## Al₆CoFeRu₄ (Amm2)
PET-OMat-S (machine-learned potential) results
remark: not the ground state
polycrystalline transverse sound velocity: 3.455 km s⁻¹
Debye temperature from elastic wave velocities: 486.9 K

## ordered ScHf₀.₂₅Zr₀.₇₅IrCo (P4̄3m)
PET-OMat-S (machine-learned potential) results
polycrystalline transverse sound velocity: 2.462 km s⁻¹
Debye temperature from elastic wave velocities: 320.6 K

## Al₃AsB₂P₄ (Cm)
DFT (PBEsol) results
polycrystalline transverse sound velocity: 4.657 km s⁻¹
Debye temperature from elastic wave velocities: 599.9 K

## Cd₂Hg₃S₅TeZn (P1)
Stillinger-Weber (force field) results
polycrystalline transverse sound velocity: 2.107 km s⁻¹
Debye temperature from elastic wave velocities: 238.4 K

## Cd₂Hg₄Se₉Te₃Zn₆ (Fmm2)
Stillinger-Weber (force field) results
polycrystalline transverse sound velocity: 1.985 km s⁻¹
Debye temperature from elastic wave velocities: 221.2 K

## IrNi6CuAg4 (Imm2)
PET-OMat-S (machine-learned potential) results
polycrystalline transverse sound velocity: 2.208 km s⁻¹
Debye temperature from elastic wave velocities: 310.7 K

## La₄PdRh₃ (Cm)
MACE-MPA-0 (machine-learned potential) results
polycrystalline transverse sound velocity: 1.495 km s⁻¹
Debye temperature from elastic wave velocities: 173.1 K

## ordered Cu₂CdSiTe₃.₅Se₀.₅ (P1)
PET-MAD-S 1.6 (machine-learned potential) results
polycrystalline transverse sound velocity: 1.743 km s⁻¹
Debye temperature from elastic wave velocities: 192.8 K

## Al₆Nb₄RhRu (P3̄m1)
HSE06 hybrid DFT results
polycrystalline transverse sound velocity: 3.925 km s⁻¹
Debye temperature from elastic wave velocities: 523.3 K

## In4Al2P3SbAs2 (R3)
PET-OMAD-S (machine-learned potential) results
polycrystalline transverse sound velocity: 2.408 km s⁻¹
Debye temperature from elastic wave velocities: 271.2 K

## BP₃Ta₈ (P422)
PET-MAD-S 1.6 (machine-learned potential) results
polycrystalline transverse sound velocity: 3.006 km s⁻¹
Debye temperature from elastic wave velocities: 404.6 K

## Cd₂FeMn₇Ta₂ (Pm)
MACE-MPA-0 (machine-learned potential) results
polycrystalline transverse sound velocity: 2.479 km s⁻¹
Debye temperature from elastic wave velocities: 348.0 K

## AsHSr (P2₁/m)
DFT (PBEsol) results
polycrystalline transverse sound velocity: 2.294 km s⁻¹
Debye temperature from elastic wave velocities: 273.2 K

## AuCuIr₄Zn₆ (C2/m)
HSE06 hybrid DFT results
polycrystalline transverse sound velocity: 2.415 km s⁻¹
Debye temperature from elastic wave velocities: 334.8 K

## AlCo₆Mg₃Si₂ (Immm)
r2SCAN meta-GGA results
polycrystalline transverse sound velocity: 4.439 km s⁻¹
Debye temperature from elastic wave velocities: 648.3 K

## CdS₂SeTe₃Zn₅ (Cm)
Stillinger-Weber (force field) results
polycrystalline transverse sound velocity: 2.456 km s⁻¹
Debye temperature from elastic wave velocities: 278.4 K

## ordered Mg₁.₅Hg₀.₅OS (C2)
MACE-MPA-0+D3(BJ) (machine-learned potential) results
polycrystalline transverse sound velocity: 2.253 km s⁻¹
Debye temperature from elastic wave velocities: 290.9 K

## FeK₄O₁₂OsRu₂ (R3m)
PET-OMat-S (machine-learned potential) results
polycrystalline transverse sound velocity: 3.836 km s⁻¹
Debye temperature from elastic wave velocities: 551.0 K

## Al₄CoPt₃ (Im3̄m)
PET-OMat-S (machine-learned potential) results
polycrystalline transverse sound velocity: 2.030 km s⁻¹
Debye temperature from elastic wave velocities: 282.4 K

## ordered Cu₂SiTe₂.₅Se₀.₅ (P1)
PET-OMAD-S (machine-learned potential) results
polycrystalline transverse sound velocity: 2.009 km s⁻¹
Debye temperature from elastic wave velocities: 230.5 K

## FH₃K₂Mg (Immm)
DFT (PBEsol) results
polycrystalline transverse sound velocity: 3.203 km s⁻¹
Debye temperature from elastic wave velocities: 424.3 K

## Ag₃Cd₂CuGe₂Te₈ (C2)
PET-MAD-S 1.6+D3(BJ) (machine-learned potential) results
polycrystalline transverse sound velocity: 1.535 km s⁻¹
Debye temperature from elastic wave velocities: 164.2 K

## Ba₂O₇SrTi₂ (Cmmm)
rigid-ion Morse (force field) results
polycrystalline transverse sound velocity: 3.180 km s⁻¹
Debye temperature from elastic wave velocities: 440.0 K

## Ta2CrWN2 (P4mm)
r2SCAN meta-GGA results
polycrystalline transverse sound velocity: 3.605 km s⁻¹
Debye temperature from elastic wave velocities: 525.3 K

## ordered InTe₀.₂₅S₀.₇₅ (Pm)
DFT (PBEsol) results
polycrystalline transverse sound velocity: 1.876 km s⁻¹
Debye temperature from elastic wave velocities: 211.3 K

## La₄N₂O₃ (C2/m)
DFT (PBEsol) results
polycrystalline transverse sound velocity: 2.450 km s⁻¹
Debye temperature from elastic wave velocities: 307.3 K

## ordered Mg₀.₂₅Zn₀.₅Hg₀.₂₅S₀.₂₅Te₀.₇₅ (Amm2)
DFT (PBEsol) results
polycrystalline transverse sound velocity: 1.746 km s⁻¹
Debye temperature from elastic wave velocities: 191.2 K

## AlGa₃Pd₃Sr₂Zn (Cm)
PET-OMat-S (machine-learned potential) results
polycrystalline transverse sound velocity: 1.608 km s⁻¹
Debye temperature from elastic wave velocities: 197.2 K

## BeCd3Te2Se2 (Cmm2)
DFT (PBEsol) results
polycrystalline transverse sound velocity: 1.828 km s⁻¹
Debye temperature from elastic wave velocities: 201.7 K

## ordered Cd₀.₂₅Hg₀.₂₅Zn₀.₅Se₀.₁₂₅S₀.₈₇₅ (Pm)
Stillinger-Weber (force field) results
polycrystalline transverse sound velocity: 2.429 km s⁻¹
Debye temperature from elastic wave velocities: 286.1 K

## Ag₃Cu₂IrNi₆ (Immm)
PET-OMat-S (machine-learned potential) results
polycrystalline transverse sound velocity: 2.279 km s⁻¹
Debye temperature from elastic wave velocities: 324.7 K

## ordered Cu₂Zn₀.₅Hg₀.₅SnSe₃Te (Cm)
SevenNet-0 (machine-learned potential) results
polycrystalline transverse sound velocity: 1.408 km s⁻¹
Debye temperature from elastic wave velocities: 159.6 K